Formula  Symmetry  Case  Method  Calculated electronic gap between occupied and empty levels [eV]  Total magnetization of the cell [μB]  Maximum site-projected spin moment [μB]
Ni2SiO4  Fd-3m  H substituting for O, 12.5% H  HSE06 hybrid DFT  2.147  7  1.755